Calculated properties

transition-state theory on ωB97M-V//r²SCAN+rVV10 run on methylated amorphous SiO2 with 2.8 Si-CH3/nm² and 1.4 OH/nm² (model of SiOCH), H2 adsorbed on a full inhibitor layer of (dimethylamino)trimethylsilane (bound by SiMe3(NMe2) + H* → SiC3H9* + C2H7N; 0.7 per nm²), 1.45 nm² cell (remark: r2SCAN+rVV10 missed its lab check on layers' densities and losses; one patch of a glass that a learned potential made; the slab may have a lower form) finished: common logarithm of k_des in s⁻¹ for the molecularly adsorbed species leaving intact at 150 °C = 11.9, common logarithm of k_des in s⁻¹ for the molecularly adsorbed species leaving intact at 250 °C = 11.8, common logarithm of k_des in s⁻¹ for the molecularly adsorbed species leaving intact at 350 °C = 11.7, common logarithm of k_des in s⁻¹ for the molecularly adsorbed species leaving intact at 450 °C = 11.6
transition-state theory on rev-vdW-DF2//r²SCAN+rVV10 run on bare Ru(0001), (2,4-dimethylpentadienyl)(ethylcyclopentadienyl)ruthenium adsorbed on a full inhibitor layer of trimethoxy(propyl)silane (bound by Si(nPr)(OMe)3 → SiC6H15O3* + ½ H2; 1.9 per nm²), 1.57 nm² cell (remark: not checked against measurements; with estimated vibrations) finished: common logarithm of k_des in s⁻¹ for the molecularly adsorbed species leaving intact at 150 °C = 12.7
transition-state theory on ωB97M-V//r²SCAN+rVV10 run on amorphous Si3N4 with 4.3 NH2 and 4.3 NH per 100 Å² of surface, tetraisopropoxohafnium adsorbed on a full inhibitor layer of acetic acid (bound by AcOH + NH2* → C2H3O2* + NH3; 4.3 per nm²), 1.16 nm² cell (remark: not checked against measurements; crowded by its periodic images; one patch of a glass that a learned potential made; the slab has a lower form; with estimated vibrations) finished: common logarithm of k_des in s⁻¹ for the molecularly adsorbed species leaving intact at 150 °C = 8.7, common logarithm of k_des in s⁻¹ for the molecularly adsorbed species leaving intact at 250 °C = 11.6
transition-state theory on HSE06-D3(BJ)//r²SCAN+rVV10 run on 2×1-reconstructed Si(100) with both atoms of each dimer terminated by one Cl apiece, Ge2H6 adsorbed, 1.18 nm² cell (remark: not checked against measurements) finished: common logarithm of k_des in s⁻¹ for the molecularly adsorbed species leaving intact at 150 °C = 12.8
transition-state theory on optB88-vdW//r²SCAN+rVV10 run on clean Cu(111), tetrakis(dimethylamido)hafnium adsorbed on a full inhibitor layer of ethanol (bound by EtOH → C2H5O* + ½ H2; 4.7 per nm²), 1.48 nm² cell (remark: not checked against measurements; with estimated vibrations) finished: common logarithm of k_des in s⁻¹ for the molecularly adsorbed species leaving intact at 150 °C = 10.6, common logarithm of k_des in s⁻¹ for the molecularly adsorbed species leaving intact at 250 °C = 12.3
transition-state theory on r²SCAN+rVV10 run on a-HfO2 (6.7 OH/nm²), tetrakis(tert-butoxo)hafnium adsorbed on a full inhibitor layer of trimethoxy(propyl)silane (bound by Si(nPr)(OMe)3 + H* → SiC5H13O2* + CH4O; 2.5 per nm²), 1.19 nm² cell (remark: not checked against measurements; crowded by its periodic images; one patch of a glass that a learned potential made; with estimated vibrations) finished: common logarithm of k_des in s⁻¹ for the molecularly adsorbed species leaving intact at 150 °C = 11.2
transition-state theory on r²SCAN+rVV10 run on bare W(110), tetrakis(dimethylamido)hafnium adsorbed on a full inhibitor layer of methoxytrimethylsilane (bound by SiMe3(OMe) → SiC4H11O* + ½ H2; 2.7 per nm²), 1.48 nm² cell (remark: not checked against measurements; with estimated vibrations) finished: common logarithm of k_des in s⁻¹ for the molecularly adsorbed species leaving intact at 150 °C = 12.5
transition-state theory on rev-vdW-DF2//r²SCAN+rVV10 run on a-Al2O3 (7.2 OH/nm²), HfCl4 adsorbed on a full inhibitor layer of (dimethylamino)trimethylsilane (bound by SiMe3(NMe2) + H* → SiC3H9* + C2H7N; 2.7 per nm²), 1.11 nm² cell (remark: not checked against measurements; one patch of a glass that a learned potential made; the slab has a lower form; with estimated vibrations) finished: common logarithm of k_des in s⁻¹ for the molecularly adsorbed species leaving intact at 150 °C = 12.6